compound  symmetry  method  bulk modulus B [GPa]
Cr4Sb2O9  C2/c  r2SCAN+U  127